F(ads) on Ir(211) predosed with Si to 16.4 atoms per nm², 1.09 nm² cell by rev-vdW-DF2 (remark: the surface itself rearranges; the layer is metastable) → shortest bond from adsorbate F to surface Si 1.62 Å
amorphous In-Ga-Zn oxide (In:Ga:Zn = 4:1:1), O atom (bonded to 3 In and 1 Zn; 2.96 Å from the defect) at an O vacancy holding one H (charge +1; as H on metal; the missing O was bonded to 2 In, 1 Ga and 1 Zn; nearest metals Ga at 2.0 Å, Zn at 2.2 Å, In at 2.4 Å, In at 2.6 Å and In at 2.8 Å) by r2SCAN (remark: such values missed their lab check; a learned potential made the glass) → quadrupole coupling C_Q of ¹⁷O -1.94 MHz, field-gradient asymmetry η 0.88
electron-impact cracking of Sn(OH)₂ gas to Sn(OH)⁺ + OH + 2e⁻ by r2SCAN-D4//ωB97X-D3(BJ) (remark: not checked against measurements) → thermochemical threshold energy at 0 K 10.84 eV
trimethyl(pyrrolidino)silane adsorbed on hydroxylated α-Al2O3(0001), with 15.3 bridging OH per nm², coverage 0.73 per nm², intact by ωB97M-V//r2SCAN+rVV10 (remark: not checked against measurements) → adsorption energy (negative if bound) -0.97 eV
adsorbed PH₃ on bare Mo(110), coverage 0.89 per nm², intact by vdW-DF2 (remark: the same calculation in r2SCAN+rVV10 missed its lab check; at best metastable, as a reacted form is lower in r2SCAN+rVV10) → adsorption energy (negative if bound) -0.21 eV
IGZO (InGaZnO₄) (space group P2/m), Mg–F defect pair (Mg_{Zn}–Fᵢ), Ga and Zn ordered in rows, charge 0, spin 1/2, about C1 symmetry, nucleus: O with 1 Ga at 1.88 Å and 2 Zn at 1.97 to 2.02 Å, 2.27 Å from the atom with the most spin by HSE06 (remark: a lower, rearranged state exists) → net p spin on the atom (in its PAW sphere) 0.277 electrons
4L-WSe₂ with an AbA–BcB–CaC–AbA stacking sequence, sites lettered from the bottom, anions in capitals, doped by two symmetric gates, carriers at 300 K, atoms held fixed, steps are vacuum above minus below, each extrapolated to the plane midway between the outermost atoms by rev-vdW-DF2 (remark: the same calculation in r2SCAN+rVV10 missed its lab check) → electrostatic potential step with 3×10¹³ electrons per cm² -33.5 mV
rutile TiO₂ codoped with 1 Al_Ti and 1 F_O per 8 f.u., lowest arrangement found, (110) film clamped to the lattice of RuO2, space group Cm, the ideal rutile cell's axes a ≤ b, single domain at 0 K and fixed strain by r2SCAN+rVV10 with PBEsol's Born charges and ε∞ (remark: this method missed its lab check; the cell is polar, so this may be a frozen ferroelectric's response; undoped rutile TiO2 comes out much too soft) → lowest principal static permittivity 72.1, middle principal static permittivity 93.3, highest principal static permittivity 186